{"compound": "Ti substituting for Si at the coincidence interface of Si-terminated CoSi2(111) with β-Si3N4(0001)", "system": "most stable site, one solute atom per 0.49 nm², matched at 4:1 surface cells, rotated by 0°, Si3N4 strained by -1.2% and -1.2%", "method": "DFT (r2SCAN)", "remark": "an idealized interface, with no sites tried inside the Si3N4", "r_min(Ti–N) measured from the solute [angstrom]": 1.91, "r_min(Ti–Co) measured from the solute [angstrom]": 2.37, "r_min(Ti–Si) measured from the solute [angstrom]": 2.56, "atoms-in-molecules (AIM) charge of the Ti solute atom [e]": 1.57, "Voronoi atomic volume of segregated Ti [Å³]": 14.4}